Computed values

SiH/ZrSe$_2$ van der Waals heterostructure by HSE06 with r2SCAN's spin-orbit shift → calculated lower sheet's gap 1.08 eV, calculated upper sheet's gap 2.91 eV
WS$_2$ monolayer/TiTe$_2$ interface by r2SCAN+rVV10 with HSE06 band edges (remark: this method failed a lab check: a barrier's change between two contacts, against spectra) → electron barrier 1.16 eV, hole barrier 0.909 eV
a-GeSiO$_4$/GaN heterojunction by r2SCAN with hybrid band edges (remark: a learned potential made the glass; this method failed a lab check: barrier for electrons) → electron barrier 2.08 eV
tetragonal MoO$_2$(001) deposited on trigonal SrZn$_2$P$_2$(0001) by r2SCAN+rVV10 with HSE06 band edges (remark: this method failed a lab check: a barrier's change between two metals on one substrate) → electron barrier 1.02 eV, hole barrier 0.429 eV
cubic TiN(100)/cubic CsF(100), fit 2 by r2SCAN+rVV10 (remark: this method failed a lab check: work of separation) → work of separation 0.373 J/m²
hexagonal BaAg$_5$(10-10)/cubic MgO(100) by r2SCAN+rVV10 → shortest distance across 2.49 Å, interface dipole 0.853 eV
cubic RbCl(110)/cubic Ag$_2$MoO$_4$(110) by r2SCAN+rVV10 → work of separation 0.721 J/m², shortest distance across 2.43 Å, interface dipole -1.01 eV
cubic TiN(100)/cubic ScAl$_3$(100) by r2SCAN+rVV10 → work of separation 2.33 J/m², shortest distance across 2.31 Å, contact potential -1.02 eV
Ta$_3$GeC$_2$ (No. 194) by r2SCAN meta-GGA → formation energy -0.55 eV/atom
cubic MgS(100)/cubic Gd$_2$Ti$_2$O$_7$(100) by r2SCAN+rVV10 → work of separation 0.947 J/m², shortest distance across 2.01 Å, interface dipole 0.134 eV
hexagonal WC(10-10)/cubic BaSnO$_3$(100) by r2SCAN+rVV10 → shortest distance across 2.10 Å, interface dipole 1.31 eV
cubic GaSb(110)/hexagonal CrSi$_2$(10-10) by r2SCAN+rVV10 → shortest distance across 2.60 Å
R-3m BaNiF6(11-20) on R-3c Al2O3(0001) by r2SCAN+rVV10 → work of separation 1.07 J/m², shortest distance across 1.72 Å, interface dipole 0.615 eV
cubic CaF$_2$(110)/tetragonal RbAgO(110) interface by r2SCAN+rVV10 with HSE06 band edges → valence offset (film less substrate) -3.54 eV, conduction offset (film less substrate) 3.07 eV
R-3m Ba3Nb2O8(0001) on Fm-3m PbS(100) by r2SCAN+rVV10 with HSE06 band edges → valence offset (film less substrate) -3.09 eV, conduction offset (film less substrate) 2.66 eV
NbP (P-6m2) by r2SCAN meta-GGA → density 6.42 g/cm³, energy above competing phases 11 meV/atom, cohesive energy 6.01 eV/atom, states at Fermi level 0.19 per eV per atom [observed: NbP (tetragonal, I41md): density = 6.5 g/cm³ (298 K)]
orthorhombic GaIr4Pr (Pmma) by r2SCAN meta-GGA → bulk modulus 212 GPa
cubic RbHgF$_3$(110)/trigonal MgAl$_2$C$_2$(10-11) by r2SCAN+rVV10 → work of separation 2.31 J/m², shortest distance across 1.72 Å, interface dipole 1.19 eV
cubic KCl(110)/hexagonal BeO(11-20) interface, fit 2 by r2SCAN+rVV10 with HSE06 band edges → valence offset (film less substrate) 1.06 eV, conduction offset (film less substrate) -1.94 eV
cubic BaF$_2$(110)/monoclinic AlNbO$_4$(110) interface by r2SCAN+rVV10 with HSE06 band edges → valence offset (film less substrate) -2.38 eV, conduction offset (film less substrate) 1.34 eV
cubic Cr(100)/cubic NaF(100) by r2SCAN+rVV10 → shortest distance across 2.13 Å, interface dipole 2.02 eV
ThPa3Hf2Si2N4 (I-4m2) by r2SCAN meta-GGA → shear modulus 102 GPa, Young's modulus 261 GPa
trigonal MgO$_2$H$_2$(0001)/cubic BeTe(111)B interface, fit 2 by r2SCAN+rVV10 with HSE06 band edges → valence offset (film less substrate) -5.16 eV, conduction offset (film less substrate) -1.00 eV
rhombohedral BaTiO$_3$(11-20)/cubic ZrOS(110) by r2SCAN+rVV10 → work of separation 1.56 J/m², shortest distance across 2.08 Å, interface dipole -2.00 eV